Computed values

Within TM, a neutral H interstitial in InGa4N5 [Imm2] (30-atom cell, from the pure elements) (remark: doubtful: it includes the strain energy of another functional's geometry) is found to have a defect formation energy of 2.22 eV.
Within MACE-MPA-0 (machine-learned potential), a neutral sulfur vacancy (V_S) (site 1 of 5) in a sheet of Ta2Mo3S10 (30-atom cell, from the pure elements) is found to have a defect formation energy of 2.33 eV.
A neutral tellurium antisite on the cadmium site (Te_Cd) in ordered Cd0.25Zn0.75Se0.5Te0.5 [R3m, No. 160] (32-atom cell, from the pure elements) was studied in r2SCAN-L (remark: doubtful: it includes the strain energy of another functional's geometry), where its defect formation energy equals 2.83 eV.
A neutral palladium vacancy (V_Pd) in YRhPdIn [F-43m, No. 216] (32-atom cell, from the pure elements) was studied in r2SCAN+SOC (remark: doubtful: it includes the strain energy of another functional's geometry), where its defect formation energy equals 0.86 eV.
Within optPBE-vdW, a neutral vanadium antisite on the tungsten site (next to 5 V and 9 W) in V3W5 [P4/mmm, No. 123] (32-atom cell, V-rich) (remark: doubtful: it includes the strain energy of another functional's geometry) is found to have a defect formation energy of -0.14 eV.
A neutral Sn vacancy (site 1 of 3) in Ca2RhIr3Sn4 [P-4m2] (30-atom cell, from the pure elements) was studied in r2SCAN meta-GGA, where its defect formation energy equals 2.45 eV.
Within vdW-DF3-opt2, a neutral rhodium antisite on the magnesium site (Rh_Mg) in MgHfRh4Zn2 [P4/mmm, No. 123] (32-atom cell, from the pure elements) (remark: doubtful: it includes the strain energy of another functional's geometry) is found to have a defect formation energy of 1.86 eV.
A neutral niobium vacancy (V_Nb) in Ti2NbZn [P4/mmm, No. 123] (32-atom cell, from the pure elements) was studied in HSE06 hybrid DFT (remark: doubtful: it includes the strain energy of another functional's geometry), where its defect formation energy equals 2.25 eV.
A neutral aluminum antisite on the titanium site (Al_Ti) in Mg2Ti3AlS8 [R-3m, No. 166] (28-atom cell, from the pure elements) was studied in r2SCAN meta-GGA, where its defect formation energy equals 0.75 eV.
A neutral indium vacancy (V_In) in Zr3Au2In [P4/mmm, No. 123] (24-atom cell, from the pure elements) was studied in MS-B86bl (remark: doubtful: it includes the strain energy of another functional's geometry), where its defect formation energy equals 2.90 eV.
Within SevenNet-0+D3(BJ) (machine-learned potential), neutral lithium in an interstitial position (Li_i) in Ba2MgF6 [P-3m1, No. 164] (27-atom cell, from the pure elements) is found to have a defect formation energy of -0.44 eV.
A neutral hafnium self-interstitial (Hf_i) in Hf6PdIn2 [P-62m, No. 189] (27-atom cell, from the pure elements) was studied in PET-OMAD-S (machine-learned potential), where its defect formation energy equals 3.99 eV.
Within rev-vdW-DF2, a neutral selenium vacancy (V_Se) (site 3 of 3) in ordered CdSe0.75Te0.25 [Pm, No. 6] (32-atom cell, from the pure elements) (remark: doubtful: it includes the strain energy of another functional's geometry) is found to have a defect formation energy of 2.38 eV.
Within r2SCAN meta-GGA, a neutral chlorine vacancy (V_Cl) in KCu2BiCl6 [P-1, No. 2] (30-atom cell, from the pure elements) is found to have a defect formation energy of 2.79 eV.
Within r2SCAN meta-GGA, a neutral Y-on-Sb antisite (site 2 of 3) in Y6AsSb5 [C2/m] (36-atom cell, from the pure elements) is found to have a defect formation energy of 5.04 eV.
Within PET-OMat-S (machine-learned potential), a neutral calcium antisite on the lanthanum site (Ca_La) in CaLa6Te8 [I4/mmm, No. 139] (30-atom cell, from the pure elements) is found to have a defect formation energy of 0.06 eV.